Computed values

compound	space group	case	functional	result
ordered AlTe0.375Se0.375S0.25	P3m1, No. 156	-	MACE-MPA-0+D3(BJ) (machine-learned potential)	lowest q = 0 optical phonon frequency ν_opt (minus sign if imaginary) 13.22 cm-1
ordered In0.75Ga0.25Te0.5Se0.5	F222, No. 22	ε_[001] = +1%, uniaxial	hybrid DFT (HSE06)	computed lowest direct bandgap 0.436 eV